Simulation summary

With r²SCAN, we obtain for Rh2Si [Pnma] (Co2Si-type structure, axes b < a < c, in tension along [010], other stresses relaxed) a transverse strain (along [100], at 1% tensile strain) of -0.5 %, a transverse strain (along [100], at 2.5% tensile strain) of -1.2 %, a transverse strain (along [100], at 5% tensile strain) of -2.2 %, a transverse strain (along [100], at 7.5% tensile strain) of -3.0 % and a transverse strain (along [100], at 10% tensile strain) of -3.5 %.
Calculations on an ordered alloy with Fe on 1 of 16 Mo sites in Mo [No. 229] (neutral Mo15Fe cell of symmetry Pm-3m, in tension along [100], other stresses relaxed) with r²SCAN yield a transverse strain (perpendicular to the load and to [010], at 12.5% tensile strain) of -3.4 %, a transverse strain (perpendicular to the load and to [010], at 13.8% tensile strain) of -3.9 % and a transverse strain (perpendicular to the load and to [010], at 15% tensile strain) of -4.5 %.
Calculations on NbN [Fm-3m] (in compression along [110], other stresses relaxed) with r²SCAN (remark: in r2SCAN the structure is unstable, or nearly so, even before it's strained) yield a transverse strain (perpendicular to the load and to [001], at 7% compressive strain) of 6.6 % and a transverse strain (perpendicular to the load and to [001], at 8% compressive strain) of 8.3 %.
With r²SCAN, we obtain for NiAl [Pm-3m] (under a constant hydrostatic tension of 2 GPa, in tension along [100], other stresses relaxed, stress and strain counted from the hydrostatic state) a transverse strain (along [010], at 30% tensile strain) of -9.5 %, a transverse strain (along [010], at 32.5% tensile strain) of -9.8 %, a transverse strain (along [010], at 35% tensile strain) of -10.1 % and a transverse strain (along [010], at 37.5% tensile strain) of -10.3 %.
Calculations on Ru [No. 225] (in tension along [221], other stresses relaxed) with r²SCAN yield a transverse strain (perpendicular to the load and to [1-10], at 1% tensile strain) of -0.4 % and a transverse strain (perpendicular to the load and to [1-10], at 2.5% tensile strain) of -0.9 %.
With r²SCAN, we obtain for Cu3Sn [Pmmn] (D0a structure, axes b < c < a, in tension along [100], other stresses relaxed) a transverse strain (along [010], at 1% tensile strain) of -0.2 %, a transverse strain (along [010], at 2.5% tensile strain) of -0.6 %, a transverse strain (along [010], at 5% tensile strain) of -1.2 %, a transverse strain (along [010], at 7.5% tensile strain) of -2.0 %, a transverse strain (along [010], at 8.8% tensile strain) of -2.3 % and a transverse strain (along [010], at 10% tensile strain) of -2.5 %.
Calculations on Re [No. 194] (in tension along [2-1-10], other stresses relaxed) with r²SCAN (remark: in r2SCAN the structure is unstable, or nearly so, even before it's strained; the structure may change to another form before the highest stress) yield a transverse strain (perpendicular to the load and to [0001], at 15.6% tensile strain) of -6.4 %, a transverse strain (perpendicular to the load and to [0001], at 16.2% tensile strain) of -6.7 % and a transverse strain (perpendicular to the load and to [0001], at 17.5% tensile strain) of -7.5 %.